Computed values

I41/amd TiO₂ (anatase) as a freestanding (101) slab 6 cation layers thick (2×1 cell, bare, doped with 1 Ca for Ti and 1 O vacancy per 39 Å² cell, dopants in the outermost cation layer) was studied in one-shot HSE06 on r2SCAN+rVV10 orbitals and geometries (remark: not checked against measurements), where its solution energy (taking up rock-salt CaO and giving off rutile TiO2) equals 0.300 eV per Ca.